Compound & Space group & Method & Remark & m$_e$* [m0] \\
\hline
Li2MgCdSb2 & P-4m2 & PBEsol & - & 0.11 \\
NaBiSTe & R3m & LDA & - & 0.15 \\
Cs$_2$KInI$_4$ & P2/m & PBEsol & - & 0.51 \\
Cs$_2$OsZnC$_6$N$_6$ & Fm$\bar{3}$m & r²SCAN & doubtful & 1.67 \\
Na$_2$Al$_2$Se$_3$S & P1 & PBEsol & - & 0.22 \\
ScNaTe$_2$ & P$\bar{3}$m1 & mBJ & - & 0.88 \\
Sn2CN4 & Aea2 & MS0 & doubtful & 0.59 \\
MgZrIrGa & F$\bar{4}$3m & LDA & - & 1.46 \\
NaCdP & P63/mmc & PBEsol & doubtful: the gap is so narrow that the bands may be inverted & 0.03 \\
RbNaZn$_2$As$_2$ & P$\bar{3}$m1 & r²SCAN & - & 0.09 \\
YAgS$_2$ & P3m1 & SCAN+rVV10 & - & 0.90 \\
AgGa2PSe2 & I-4m2 & LDA & doubtful: the gap is so narrow that the bands may be inverted & 0.05 \\
InAl$_4$As$_4$Sb & R3m & rev-vdW-DF2 & - & 0.07 \\
Cs2KLa3Te6 & C2/m & r2SCAN+D3(BJ) & doubtful & 0.56 \\
MgHg$_3$Zn$_2$S$_2$Se$_4$ & P1 & r2SCAN+D4 & - & 0.08 \\
Zn2Hg2Se2STe & Pm & HSE06 & - & 0.08 \\